Calculated properties

## Si₂H₆(ads) → SiH₃SiH₂(ads) + H(ads) on Si-terminated PtSi(011), axes b < a < c, at an F precoverage of 5.1 nm⁻², supercell area of 1.58 nm²
harmonic transition-state theory on RPBE//rev-vdW-DF2 results
log₁₀(k_−1/s⁻¹), reverse step, per site with θ = 1 for each reacting adsorbate, T = 300 °C: 10.4

## amorphous Ga-Zn oxide (Ga:Zn = 2:1), Ga atom (neighbours O at 1.87, 1.91, 1.98 and 2.00 Å; H at 1.68 Å; nearest metal Ga at 2.88 Å; 1.68 Å from the defect) at an O vacancy holding one H (charge +1; as H on metal; the missing O was bonded to 2 Ga and 1 Zn; nearest metals Ga at 1.7 Å, Zn at 1.8 Å, Ga at 3.0 Å, Zn at 3.3 Å and Ga at 3.5 Å)
DFT-r2SCAN results
remark: not checked against measurements; a learned potential made the glass; without the cell's charged background, about 0.2 eV higher per unit of positive charge; with the core hole its sign may differ
initial-state chemical shift of the Ga 1s binding energy from its mean in the defect-free film: 0.29 eV
Ga 1s binding energy shift in the initial-state approximation, relative to the same atom without the defect: 0.40 eV

## splitting of surface-bound RhCl(CO)₂ into surface-bound Rh(CO)₂ and Cl on the Al/Rh-terminated (110) face of RhAl already carrying 4.0 C₂H₅ adsorbates per square nanometer, supercell area of 1.01 nm²
RPBE//rev-vdW-DF2 results
remark: the clean surface's value is doubtful
ΔE_TS relative to the clean surface (gas-phase reference for both): 0.97 eV

## a-In–Ga–Zn–O with cation ratio In:Ga:Zn = 3:2:1, Ga atom (neighbours O at 1.79, 1.83 and 1.90 Å; H at 1.68 Å; nearest metal Ga at 2.89 Å; 1.68 Å from the defect) at an O vacancy holding one H (charge +1; as H on metal; the missing O was bonded to 2 In and 2 Ga; nearest metals Ga at 1.8 Å, Ga at 2.1 Å, In at 2.5 Å, In at 2.6 Å and In at 3.6 Å)
HSE06 on r²SCAN geometries results
remark: such values missed their lab check; a learned potential made the glass
NQCC C_Q for Ga-71: -26.8 MHz
quadrupolar asymmetry parameter η_Q: 0.49

## amorphous Al₂O₃/amorphous In₃GaZn₂O₈ heterostructure, O atom (bonded to 1 Al at 1.87 Å, 1 Zn at 1.93 Å and 1 In at 2.11 Å; 2.1 Å from the defect's centre; 0.6 Å into the amorphous In3GaZn2O8 from the interface) at an In vacancy with added H (charge +1; spin moment 1 μB; 1.6 Å into the amorphous In3GaZn2O8 from the interface) in a stack
HSE06 ΔSCF results
remark: atoms' shifts narrowly missed their lab check; one small model of the interface; the mean of any spin-split line; the passivant doesn't stay bonded at the defect
E_B − ⟨E_B⟩ for O 1s (average taken inside the amorphous In₃GaZn₂O₈ without the defect): -0.67 eV

## α-quartz SiO2(10-10) with 7.6 vicinal silanols per nm², after adsorbing 1.5 HCl per nm², reaction HCl(g) → HCl(surface, split or whole), 1.31 nm² cell
RPA@PBEsol//r²SCAN+rVV10 results
remark: not checked against measurements
average reaction energy from zero to this coverage: -0.23 eV

## O/1H-WSe₂ (one O atom, pristine free-standing monolayer)
r²SCAN+rVV10 results
remark: a lower site may be missing; a trap on the path costs more to leave; the highest hop lies on one face, not in the crossing
ΔE_ZPE for permeation through the sheet, starting from the adsorption site: -0.02 eV

## bilayer of GaSe-type GaInSe2 (Se-Ga-In-Se from the bottom) on ZrSe2 in AbC AbbA stacking, stacking sequence read from the bottom up, capital letters denote anions, lattice-matched by strain
rev-vdW-DF2 results
remark: not checked against measurements
computed bandgap energy: 0.57 eV

## the reaction Si3H8* → SiH3SiH2* + SiH3* on Si-terminated HfSi(210) (axes b < c < a)
rev-vdW-DF2 results
remark: this method missed its lab check
transition-state energy relative to the gas-phase reactant: -2.46 eV

## clean, distorted cubic TaN(100) surface, Cl atom (in Cl2Ge; bonded to Ge, and to Ta of the surface; one of 2 alike) of reacted GeCl4 (split into Cl2Ge (on Ta) and 2 × Cl (on Ta)), θ = 0.65 nm⁻²
RPBE ΔSCF on r²SCAN+rVV10 geometries results
remark: not checked against measurements; the thin slab distorts; the surface is metastable, as it has a lower form; the slab is probably too thin, so it may be 0.4 eV off; other products may be lower
ΔBE(Cl 2p3/2) vs. Cl bonded to Ge in GeCl₄(g) (adsorbate-free surface work function Φ added): -4.31 eV

## InGaZnO4 (space group P2/m), Re on Ga's site, Ga and Zn ordered in rows, charge +1, spin 3/2, about C1 symmetry, nucleus: Re with 5 O at 1.92 to 2.09 Å, part of the defect and with the most spin
DD-PBE0 on HSE06 geometries results
spin density integrated over the atom's Voronoi cell: 2.211 electrons

## monoclinic HfO2 (space group P21/c), In on Hf's site next to N on O's site, charge -1, spin 1/2, on the O site with 3 Hf at a mean 2.08 Å, about C1 symmetry, nucleus: O with 3 Hf at 2.04 to 2.14 Å, 2.81 Å from the atom with the most spin
DFT-HSE06 results
remark: this charge is never the stable one
PAW-sphere p spin population of the atom: 0.024 electrons

## the reaction C2H4* → 2 CH2* on Al/Cu-terminated η2-CuAl(001) (axes b < c < a)
r²SCAN+rVV10//rev-vdW-DF2 results
remark: the same calculation in rev-vdW-DF2 missed its lab check; a much lower path may exist
activation barrier relative to the adsorbed reactant: 2.27 eV
transition-state energy relative to the gas-phase reactant: 0.89 eV

## Mo(110), with half a layer of O in threefold hollows (2×1), one impact of a neutral 50 eV Ar atom, incident along the normal, on a line that passes 0.72 Å from O 1.1 Å above the top and 0.97 Å from Mo 0.1 Å below the top, slab at 0 K, depths below the host's highest atom, negative above it
r²SCAN molecular dynamics results
remark: one trajectory, not a mean
projectile depth position (t = 41.2 fs): -1.47 Å
projectile depth position (t = 52.5 fs): -1.98 Å
projectile depth position (t = 63 fs): -2.51 Å
projectile depth position (t = 85.4 fs): -3.67 Å
projectile depth position (t = 96.5 fs): -4.25 Å

## HfZrO4 (space group Pc), Ga on Hf's site next to La on Hf's site, polar orthorhombic phase, Hf and Zr in alternate (001) planes, charge -1, spin 1/2, about C1 symmetry, nucleus: Hf with 7 O at 2.07 to 2.19 Å, 2.13 Å from the atom with the most spin
DD-PBE0 on HSE06 geometries results
remark: this charge is never the stable one; the isotropic part lacks core polarization
A_iso(¹⁷⁷Hf): -11.5 MHz
¹⁷⁷Hf dipolar HFC A_dip (A∥ = A_iso + 2A_dip): -0.35 MHz

## 4H-SiC, oxygen–beryllium defect pair (Oᵢ–Be_Si), lowest-energy structure taken separately for each charge
HSEsol results
remark: not checked against measurements
minimum principal component of the elastic dipole tensor for q = 0 (positive = expansive): -8.5 eV
intermediate eigenvalue of the elastic dipole tensor in charge state 0 (positive for lattice expansion): 8.5 eV
P_1 in the 0 charge state (elastic dipole principal values ordered P_1 ≥ P_2 ≥ P_3, positive for dilatation of the crystal): 19.6 eV

## complex of an O vacancy and 2 substitutional Al (replacing 2 neighboring Hf) close to the amorphous HfO₂/amorphous In₂O₃ interface, 2.0 angstroms inside the HfO₂ (amorphous) from interface 1
DFT-r2SCAN results
remark: one site in one model; a lower state of another sort isn't counted; a lower structure may be missing; the defect moves or rebonds away from this site; not checked against measurements
passivation reaction energy (negative if exothermic) exchanging atoms with fcc Al and hcp Hf (Fermi level at mid-gap of amorphous In2O3): 6.72 eV

## formation of 2 O* from surface-bound O₂ on the (0001) facet of Ru with PF₃ already adsorbed at an areal density of 2.9 nm⁻², supercell area of 1.02 nm²
harmonic transition-state theory on rev-vdW-DF2 results
remark: this method missed its lab check on clean surfaces' barriers; any barrier to entering the layer is left out; the saddle is mainly another motion than the bond's breaking
log₁₀ of the reaction probability per gas-surface collision at 300 °C, without blocking by the layer: 0.0

## the reaction Si2H6* → 2 SiH3* on Si-terminated tetragonal WSi2(112) precovered with 4.0 N(CH3)2 per nm², 1.24 nm² cell
optB88-vdW//rev-vdW-DF2 results
remark: the same calculation in rev-vdW-DF2 missed its lab check on clean surfaces' barriers; DFT didn't follow the whole path
activation barrier relative to the adsorbed reactant: 1.32 eV
reverse activation barrier from the separately adsorbed products: 1.93 eV
transition-state energy relative to the gas-phase reactant: 0.86 eV
ΔE_TS relative to the clean surface (gas-phase reference for both): 0.66 eV

## BAs (F-43m) with 3.12% of the B atoms replaced by C (1.1×10²¹ cm⁻³), periodic dopants in the neutral charge state, lattice vectors of the r2SCAN-relaxed undoped host, spin-orbit effects omitted
DFT-r2SCAN results
remark: the same calculation in HSE06 missed its lab check
computed energy gap change due to doping, between the band edges of host character: -0.052 eV

## tellurobismuthite (Bi₂Te₃), barium at the bismuth position (Ba_Bi)
r²SCAN+rVV10 with HSE06 band edges results
remark: this method missed its lab check
most positive thermodynamically stable charge state: 0.00 e
minimum stable charge state: -1 e

## gas-phase ion-pair formation e⁻ + GeMe(NMe2) → GeMe⁻ + NMe2⁺ (rearranged) + e⁻
CCSD(T)//ωB97X-D3(BJ) results
remark: not checked against measurements
minimum energy thermochemically required for the reaction at 0 K: 8.30 eV

## Ge(001) 2×1 surface without co-adsorbates, reaction H* + Br* → HBr(g) (recombinative desorption) at neighbouring atoms of two dimers in one row (Ge-H and Sn-Br), 2.56 nm² supercell
RPBE//r²SCAN+rVV10 results
remark: not checked against measurements
reaction energy ΔE_r to the isolated products: 1.20 eV

## non-crystalline In-Ga oxide of metal composition In:Ga = 1:5, Ga atom (bonded to 5 O; to 4 O without the defect; 3.55 Å from the defect) at an O vacancy holding two H (charge 0; as two H on metals; the missing O was bonded to 1 In and 2 Ga; nearest metals Ga at 2.0 Å, In at 2.0 Å, Ga at 2.4 Å, Ga at 3.0 Å and Ga at 3.2 Å)
DFT-r2SCAN results
remark: not checked against measurements; a learned potential made the glass; with the core hole its sign may differ
initial-state chemical shift of the Ga 1s binding energy from its mean in the defect-free film: -0.34 eV
Ga 1s binding energy shift in the initial-state approximation, relative to the same atom without the defect: -0.59 eV

## Si₂N₂O-covered Si(001), O atom (bonded to 2 Si at 1.61 to 1.62 Å with an angle of 130°; 3.0 Å from the defect's centre; 1.8 Å into the amorphous Si2N2O from the interface) at a Si dangling bond (backed by three Si) with added F (charge 0; 0.3 Å into the Si from the interface) in a stack
r²SCAN ΔSCF on HSE06 geometries results
remark: atoms' shifts narrowly missed their lab check; one small model of the interface
XPS binding-energy shift of O 1s from the same atom's defect-free value: -0.11 eV

## bare bixbyite In2O3(111), band of the Hf-Cl stretch of Cl bonded to Hf (mixed with the In-O stretch of O bonded to Hf and two In; the higher in wavenumber of 2 such; one mode per cell) at the reacting site after the step HfCl4 → HfCl3* + Cl*, 1.8 nm² cell
r²SCAN+rVV10 results
remark: not checked against measurements; the product may have lower forms
integrated IR absorption intensity per cell, polarised along the surface normal: 7.2 km/mol

## wurtzite GaN (space group P63mc), As on N's site next to Cd on Ga's site, charge 0, spin 1/2, about Cs symmetry, nucleus: N with 4 Ga at 1.94 to 1.96 Å, 3.2 Å from the atom with the most spin, mean of 2 alike
r²SCAN on HSE06 geometries results
C_Q(¹⁴N): 0.47 MHz
spin density integrated over the atom's Voronoi cell: 0.050 electrons

## a single Ag adatom on Al(111) under 1.5% of biaxial tension
r²SCAN+rVV10 results
nearest-neighbor Al distance at the saddle point of the minimum-barrier hop: 2.50 Å
transition-state height above the clean surface's topmost atom, for the lowest-barrier hop: 1.86 Å
Bader charge at the saddle point for the most favorable hop: -0.88 e
absolute Hirshfeld spin moment of the adatom at the saddle point of the easiest hop: 0.00 μB

## zinc-blende Si₀.₅Ge₀.₅, oxygen–boron defect pair (Oᵢ–B_Ge), an ordered alloy, charge -1, Cs symmetry, local vibrational mode: the 8th highest of 11, mostly of atoms other than the defect's O and B, in a phonon gap
DFT-r2SCAN results
remark: its lab check passed, but had no case like this
vibrational frequency in the harmonic approximation: 332 1/cm

## NH₃-aided breaking of the Si-Si bond by H2O under aqueous conditions in silicon modeled as the cluster Si(SiH₃)₃-SiH₃, microsolvated by 3 extra waters, 1 mol/L etchant, associative route
ωB97M-V/SMD//B3LYP-D4 results
remark: this method missed its lab check; in ωB97M-V/SMD it lies below a neighboring minimum, so is no barrier from that side
free energy of the H-transfer transition state TS3 relative to the isolated reactants at 25 °C: 93.4 kJ/mol

## OH⁻-induced splitting of SiF₃-OSi(OH)₃ (SiO₂ model cluster) at its Si–O bond under aqueous conditions, microsolvated by 6 extra waters, 1 mol/L etchant, associative route
r²SCAN-D4/SMD//B3LYP-D4 results
remark: this method missed its lab check
effective activation Gibbs energy at 25 °C (maximum rise above the lowest preceding minimum, reactants included): 49.2 kJ/mol
common logarithm of the transition-state theory (TST) rate per bond per second in 1 molar etchant at 25 °C: 4.2

## one Cd atom on free-standing monolayer 1T-TiS2 with two S vacancies, one in each face and as close as they can be
r²SCAN+rVV10 results
remark: not checked against measurements; the empty opening is metastable; assumes that the spin changes freely
penetration barrier through the sheet from the landing site: 1.85 eV